Within r²SCAN with HSE06 band edges, Cu on Hf's site in monoclinic HfO2 (space group P21/c) (in the growth that favours it most, with chemical potentials relative to the elements of -0.47 eV for Cu and -9.21 eV for Hf) (remark: not checked against measurements) is found to have a formation energy at the VBM for charge state +3 of 2.30 eV, a formation energy at the VBM for charge state +2 of 2.38 eV, a formation energy at the VBM for charge state +1 of 2.97 eV, a formation energy at the VBM for charge state 0 of 3.79 eV, a formation energy at the VBM for charge state -1 of 4.53 eV and a formation energy at the VBM for charge state -2 of 6.44 eV.
Within r2SCAN, the 24 Zn atoms in melt-quenched amorphous InGaZnO₄ (quench rate 3 K/ps) (defect-free, melt-quenched sample 4) (remark: not checked against measurements; a learned potential made the glass) is found to have an average initial-state Zn 1s binding energy shift of the 22 atoms coordinated by 4 O, relative to the average over all Zn atoms of 0.01 eV.
acac* + CH₃OH* → Hacac* + CH₃O* on Ir(111) (Hacac: acetylacetone (enol), acac: acetylacetonate) was studied in RPBE//rev-vdW-DF2 (remark: the top lies below the separated reactants or products), where its energy barrier measured from the isolated adsorbed reactants equals 0.31 eV.
An N atom (in C4H14N3Zr; bonded to 2 C and Zr; one of 2 alike) of the adsorbed product of the step N-Zr(NMe2)3* + NH3 → N-Zr(NH2)(NMe2)2* + HNMe2 (earlier: Zr(NMe2)4 binds at N-H and loses NMe2 as HNMe2) on β-Si₃N₄(0001) (6.0 NH₂/nm², 6.0 NH/nm²) (surface coverage 0.67 nm⁻²) was studied in HSE06 ΔSCF on r²SCAN+rVV10 geometries (remark: not checked against measurements; the product may have lower forms), where its N 1s CLS (reference: N coordinated to 2 C and 1 Zr in a free Zr(NMe2)4 molecule) equals -1.73 eV.
Within ωB97M-V//ωB97X-D3(BJ), gaseous CrOF3 (name: trifluorooxochromium) (remark: not checked against measurements; the double hybrid and the other functionals disagree) is found to have a vertical electron affinity (VEA) of 3.40 eV, an AEA of 4.07 eV and an E(neutral) − E(anion) at the anion's equilibrium geometry of 4.71 eV.
NbNiB₂ (space group Pnma, No. 62) (after r2SCAN structural relaxation, unit cell with b < a < c) was studied in PBEsol, where its vF (Fermi-surface average) equals 3.79 ×10⁵ m/s.
Within optB88-vdW//rev-vdW-DF2, the elementary step SiF₂CH₃* + * → SiFCH₃* + F* on Ru(0001) (remark: not checked against measurements) is found to have an energy of reaction with all species adsorbed separately of 0.73 eV.
Within a collision-limit estimate on ωB97M(2)//PBE0-D3(BJ) with Lindemann falloff, the gas-phase reaction AlBrI2 → AlI2 + Br (remark: not checked against measurements) is found to have a lg(k_upper / s⁻¹) at 300 °C, 100 Pa of N₂ of -22.7.
Within HSE06 ΔSCF on r²SCAN geometries, the complex formed by a H interstitial defect and a Si vacancy in α-quartz SiO₂ (space group P3₂21, No. 154) (charge -3, atom: Si with 5 O at 1.63 to 1.84 Å, 1.8 Å from the defect) (remark: such values missed their lab check; an unsure alignment; the frozen core may make Si's shifts 10 to 20% too large) is found to have a Si 2p core-level shift relative to the perfect crystal of -2.12 eV.
Within ωB97M-V/SMD//B3LYP-D4, the aqueous cleavage of the Si-N bond of Si(OSi(OH)3)(OH)2-NHSiH3 (a cluster model of nitride with silica on it) by acid hydrolysis with H3O⁺ (3 additional explicit water molecules, 1 M etchant, associative mechanism) (remark: this method missed its lab check) is found to have an electronic energy of the product complex relative to the isolated reactants of -118.9 kJ mol⁻¹.
Within transition-state theory on r²SCAN+rVV10, the reaction Ge (second layer) + Si (top layer) → Ge (top layer) + Si (second layer) (direct exchange between the top two layers; the two bonded atoms swap places directly, with no adatom or vacancy to help) on Cl-terminated Si(001)-(2×1) under −1.5% in-plane strain (2.29 nm² surface cell) (remark: not checked against measurements) is found to have a log10 of k in 1/s for the activated step at a temperature of 400 °C of -12.9, a log10 of k in 1/s for the activated step at a temperature of 600 °C of -6.8, a log10 of k in 1/s for the activated step at a temperature of 800 °C of -3.0 and a log10 of k in 1/s for the activated step at a temperature of 1000 °C of -0.4.
magnesium-doped ZnO, hexagonal BN-like polymorph with planarity enforced, 50% cation-site doping (+2% biaxial strain relative to the wurtzite phase's (0001) plane, one Zn₂₄Mg₂₄O₄₈ SQS cell) was studied in LDA (remark: not checked against measurements), where its energy relative to the wz film equals 71.1 meV per formula unit.
Within LAK on r²SCAN geometries, an In atom (neighbours O at 2.07, 2.07, 2.15, 2.15 and 2.29 Å; nearest metal In at 3.24 Å; 2.43 Å from the defect) at an O vacancy (charge +2; the missing O was bonded to 3 In; nearest metals In at 2.4 Å, In at 2.6 Å, In at 2.8 Å, In at 3.8 Å and In at 3.9 Å) in In₂O₃ in the amorphous phase (remark: such values missed their lab check, which had only other elements; a learned potential made the glass) is found to have a quadrupole coupling constant C_Q of ¹¹⁵In of -280 MHz and a quadrupole asymmetry parameter η of 0.75.
An O atom (bonded to N, and to 2 Mo of the surface) of intact adsorbed NO on uncovered (110) face of molybdenum (surface coverage 0.89 nm⁻²) was studied in PBEsol ΔSCF on r²SCAN+rVV10 geometries, where its oxygen 1s electron binding energy below the Fermi level after calibration against a single experimental peak equals 531.57 eV.
the Σ21 (541)[-111] symmetric tilt grain boundary in bcc Fe was studied in r2SCAN (remark: this method missed its lab check; r2SCAN probably overstates its magnetism), where its excess energy of the grain boundary per unit area equals 1.222 J/m² and its GB excess volume per unit area equals 0.17 Å.
Within PBE0-D3(BJ)//ωB97X-D3(BJ), the gas-phase dissociative electron attachment e⁻ + SiH(NEt2) → Si(NEt2) + H⁻ (remark: not checked against measurements) is found to have a thermodynamic threshold (T = 0 K) of 2.47 eV.